{"formula": "a-In₂O₃", "case": "In atom (bonded to 6 O; 3.45 Å from the defect) at interstitial H (charge -1; as H on metal; nearest metals In at 1.7 Å, In at 3.1 Å, In at 3.1 Å, In at 3.2 Å and In at 3.5 Å)", "xc": "HSE06 on r²SCAN geometries", "remark": "such values missed their lab check, which had only other elements; a learned potential made the glass; usually not the lowest form at this charge; includes a lasting rearrangement of the glass; the sign means little, as η is near 1", "¹¹⁵In NMR quadrupolar coupling parameter C_Q [MHz]": 133}
{"formula": "amorphous multicomponent oxide with In, Ga and Zn cations in a mole ratio of 2:1:3", "case": "O atom (bonded to 4 Zn; 2.51 Å from the defect) at interstitial H (charge +1; as a hydroxyl; nearest metals In at 2.5 Å, Zn at 2.6 Å, In at 2.6 Å, Zn at 2.7 Å and Zn at 2.8 Å)", "xc": "DFT-r2SCAN", "remark": "not checked against measurements; a learned potential made the glass; without the cell's charged background, about 0.2 eV higher per unit of positive charge; with the core hole its sign may differ", "initial-state ΔBE(O 1s) vs. the O mean in the defect-free film [eV]": 0.04, "O 1s binding energy shift in the initial-state approximation, relative to the same atom without the defect [eV]": 0.20}
{"formula": "the reaction IrCl3* → IrCl2* + Cl* on Ir(111) precovered with 15.5 Zn per nm²", "case": "1.03 nm² cell", "xc": "RPBE//rev-vdW-DF2", "E_TS relative to the gas-phase reactant [eV]": -1.95, "ΔΔE_TS (covered − clean, each vs. gas phase) [eV]": 0.68}
{"formula": "interstitial-type O defect near the boundary of non-crystalline HfO₂ on non-crystalline In₂O₃", "case": "1.0 Å into the amorphous In2O3 from interface 1, bonded to 1 Hf + 2 In at charge +2, bonded to 2 Hf + 2 In at charge -2, Fermi level at the VBM of amorphous In2O3, against O2 molecules", "xc": "HISS", "remark": "one site in one model; the defect moves or rebonds away from this site; not converged with the cell's size; its depth differs with its charge; not checked against measurements", "formation energy of the defect with charge q = -1 [eV]": 3.40, "formation energy of the defect with charge q = -2 [eV]": 5.08}
{"formula": "zinc-blende GaAs", "sg": "F-43m", "case": "B on Ga's site next to interstitial H, charge -1, C3v symmetry, local vibrational mode: the 3rd highest of 4, 2-fold degenerate", "xc": "DFT-r2SCAN", "harmonic vibrational wavenumber [cm⁻¹]": 536, "harmonic vibrational frequency (64-site supercell, single k-point) [cm⁻¹]": 529, "harmonic vibrational frequency with the defect's ¹¹B replaced by ¹⁰B [cm⁻¹]": 560}
{"formula": "clean m-HfO₂(-111)", "case": "C atom (bonded to O and W, and to O of the surface) of intact adsorbed W(CO)6, coverage 0.76 per nm²", "xc": "r²SCAN on r²SCAN+rVV10 geometries", "remark": "less sure, as electrons probably drifted into a level that the hole pulls down", "C Bader charge (core-hole state, incl. hole charge) [e]": 0.37, "change in adsorbate Bader electron population from the ground state to the core-hole state (overestimates electron transfer)": 0.70}
{"formula": "the third intermediate in the aqueous cleavage of the Si-N bond of Si(NH2)2(OH)-N(SiH3)2 (a cluster model of silicon nitride) by two HF", "case": "3 further explicit waters, etchant at 1 mol/L, its parts already together, associative path; at this point: adduct", "xc": "ωB97M-V/SMD//B3LYP-D4", "Wiberg index of the scissile Si–N bond to the leaving group": 0.60, "intrinsic atomic orbital partial charge on the central silicon atom [e]": 1.83, "net atomic charge of the leaving N from IAO population analysis [e]": -1.33}
{"formula": "diamond cubic Si", "case": "Na-Au pair (Naᵢ–Au(Si)), in its lowest form at each charge", "xc": "DFT-HSE06", "remark": "the spin is unsure", "hydrostatic strain-induced shift in formation energy for charge state q = 0 at ΔV/V = -1.5% [meV]": 148, "hydrostatic strain-induced shift in formation energy for charge state q = 0 at ΔV/V = +1.5% [meV]": -145, "formation energy shift for q = 0 under -2% in-plane biaxial strain on (001), energetically preferred orientation [meV]": 70, "formation energy shift for q = 0 under +2% in-plane biaxial strain on (001), energetically preferred orientation [meV]": -552, "strain-induced shift in formation energy for the lowest-energy defect orientation, uniaxial stress along [110], -1% strain, q = 0 [meV]": 4, "strain-induced shift in formation energy for the lowest-energy defect orientation, uniaxial stress along [110], +1% strain, q = 0 [meV]": -138}